First-principles data

When an F atom (bonded to 2 Hf of the surface) of reacted F2 (split into 2 × F (on Hf)) on amorphous HfO2 with 6.7 F per nm² (coverage 0.84 per nm²) is calculated with HSE06 ΔSCF on r2SCAN+rVV10 geometries (remark: its lab check passed, but had no case like this; one small patch, and a learned potential made the glass; the surface is metastable, as it has a lower form; other products may be lower), the F 1s core ionization energy (relative to the vacuum level of the surface with no adsorbate, calibrated using one experimental peak) is 690.03 eV.

When an F atom (bonded to 2 Zn of the surface) of reacted HF (split into F (on Zn) and H (on O)) on bare wurtzite ZnO(10-10) surface (0.75 nm⁻² coverage) is calculated with HSE06 ΔSCF on r2SCAN+rVV10 geometries (remark: its lab check passed, but had no case like this; other products may be lower), the F 1s core ionization energy (relative to the vacuum level of the surface with no adsorbate, calibrated using one experimental peak) is 688.77 eV.